Hf$_{0.75}$Zr$_{0.25}$O$_2$ in the orthorhombic Pbcn structure with 3.12% Ge substitution on the cation sublattice, fully relaxed, single Hf$_{23}$Zr$_8$GeO$_{64}$ SQS
functional: HSE06 on r²SCAN+rVV10 geometries
remark: not checked against measurements
energy relative to the polar Pca21 phase: -6.0 meV per formula unit

ZrO$_2$ + 3.12 at.% Si + 3.12 at.% Ce (cation basis), orthorhombic Pbca, antipolar, fully relaxed, single Zr$_{30}$SiCeO$_{64}$ SQS
functional: PBEsol
remark: not checked against measurements
energy relative to the polar Pca21 phase: 4.8 meV per formula unit

Y+V co-substituted ZrO$_2$ with the tetragonal P42/nmc structure (cation-site fractions: 6.25% Y, 6.25% V), fully relaxed, single Zr$_{28}$Y$_2$V$_2$O$_{64}$ SQS
functional: HSE06 on r²SCAN+rVV10 geometries
remark: the same calculation in r2SCAN+rVV10 missed its lab check
energy relative to the polar Pca21 phase: -33.5 meV per formula unit

HfO$_2$ + 6.25 at.% Na (cation basis), orthorhombic Pbca, antipolar, with 4.69% of O sites empty to balance the dopant charge, fully relaxed, single Hf$_{30}$Na$_2$O$_{61}$ SQS
functional: r2SCAN
remark: not checked against measurements
energy relative to the polar Pca21 phase: -12.7 meV per formula unit

Sc+P co-substituted HfO$_2$ with the tetragonal P42/nmc structure (cation-site fractions: 6.25% Sc, 6.25% P), fully relaxed, single Hf$_{28}$Sc$_2$P$_2$O$_{64}$ SQS
functional: PBEsol
remark: the same calculation in r2SCAN+rVV10 missed its lab check; the tetragonal cell is distorted, and is tetragonal only on average
energy relative to the polar Pca21 phase: -75.1 meV per formula unit

monoclinic Hf$_{0.5}$Zr$_{0.5}$O$_2$ (P21/c) alloyed with Si and Ce at 3.12% and 3.12% of the metal sites, respectively, fully relaxed, single Hf$_{15}$Zr$_{15}$SiCeO$_{64}$ SQS
functional: r2SCAN
remark: not checked against measurements
energy relative to the polar Pca21 phase: -46.2 meV per formula unit

Ga-substituted m-phase Hf$_{0.25}$Zr$_{0.75}$O$_2$ (P21/c) with a Ga cation fraction of 6.25% and a compensating O-vacancy fraction of 1.56%, fully relaxed, single Zr$_{23}$Hf$_7$Ga$_2$O$_{63}$ SQS
functional: LDA
remark: not checked against measurements
energy relative to the polar Pca21 phase: -34.7 meV per formula unit

monoclinic HfO$_2$ (P21/c) alloyed with Ba and Ta at 6.25% and 12.5% of the metal sites, respectively, fully relaxed, single Hf$_{26}$Ta$_4$Ba$_2$O$_{64}$ SQS
functional: LDA
remark: not checked against measurements
energy relative to the polar Pca21 phase: -51.7 meV per formula unit

non-polar orthorhombic (Pbcn) HfO2 with Al on 12.5% of the cation sites and W on 6.25% of the cation sites, stress-free, one quasi-random Hf26Al4W2O64 cell
functional: HSE06 on r²SCAN+rVV10 geometries
remark: not checked against measurements
energy relative to the polar Pca21 phase: -72.7 meV per formula unit

monoclinic ZrO$_2$ (P21/c) alloyed with Sr and Nb at 3.12% and 6.25% of the metal sites, respectively, fully relaxed, single Zr$_{29}$Nb$_2$SrO$_{64}$ SQS
functional: HSE06 on r²SCAN+rVV10 geometries
remark: not checked against measurements
energy relative to the polar Pca21 phase: -54.3 meV per formula unit

t-Hf$_{0.5}$Zr$_{0.5}$O$_2$:Li (P42/nmc) with 6.25% Li on the cation sublattice and 4.69% charge-compensating V_O on the O sublattice, fully relaxed, single Hf$_{15}$Zr$_{15}$Li$_2$O$_{61}$ SQS
functional: r2SCAN
remark: the same calculation in r2SCAN+rVV10 missed its lab check; the polar phase is strongly distorted; the tetragonal cell is distorted, and is tetragonal only on average; nearer to cubic than to tetragonal
energy relative to the polar Pca21 phase: -28.1 meV per formula unit

antipolar orthorhombic (Pbca) HfO2 with N on 3.12% of the anion sites and F on 3.12% of the anion sites, Hf$_{32}$O$_{60}$N$_2$F$_2$ supercell, cell shape and volume relaxed to zero stress
functional: r2SCAN
remark: not checked against measurements
energy relative to the polar Pca21 phase: -14.7 meV per formula unit

Hf$_{0.25}$Zr$_{0.75}$O$_2$ + 3.12 at.% Ba (cation basis), orthorhombic Pbca, antipolar, with 1.56% of O sites empty to balance the dopant charge, fully relaxed, single Zr$_{24}$Hf$_7$BaO$_{63}$ SQS
functional: PBEsol
remark: not checked against measurements
energy relative to the polar Pca21 phase: -12.7 meV per formula unit

Eu-substituted m-phase Hf$_{0.5}$Zr$_{0.5}$O$_2$ (P21/c) with a Eu cation fraction of 6.25% and a compensating O-vacancy fraction of 1.56%, fully relaxed, single Hf$_{15}$Zr$_{15}$Eu$_2$O$_{63}$ SQS
functional: PBEsol
remark: not checked against measurements
energy relative to the polar Pca21 phase: -40.6 meV per formula unit

Ba+Ta co-substituted HfO$_2$ with the tetragonal P42/nmc structure (cation-site fractions: 3.12% Ba, 6.25% Ta), fully relaxed, single Hf$_{29}$Ta$_2$BaO$_{64}$ SQS
functional: PBEsol
remark: the same calculation in r2SCAN+rVV10 missed its lab check; the tetragonal cell is distorted, and is tetragonal only on average
energy relative to the polar Pca21 phase: 42.5 meV per formula unit

(Y,Ti):HfO$_2$, tetragonal P42/nmc, 12.5% Y plus 6.25% Ti cation-site substitution with compensating vacancies on 3.12% of O sites, fully relaxed, single Hf$_{26}$Y$_4$Ti$_2$O$_{62}$ SQS
functional: r2SCAN
remark: the same calculation in r2SCAN+rVV10 missed its lab check; the polar phase is strongly distorted; the tetragonal cell is distorted, and is tetragonal only on average
energy relative to the polar Pca21 phase: -15.4 meV per formula unit